Calculated properties

Calculations on MoWSe<sub>4</sub> (#187) with HSE yield a complexity factor of the holes in HSE06 of 1.1, a density-of-states mass of the holes in HSE06 of 0.75 mₑ, a hole mass in HSE06, in the lightest direction of 0.59 mₑ, a hole mass in HSE06, in the heaviest direction of 1.31 mₑ, a least vertical distance from the holes' band to the next, near its edge, in HSE06 of 0.40 eV and an assured complexity factor of the holes in HSE06 of 1.1.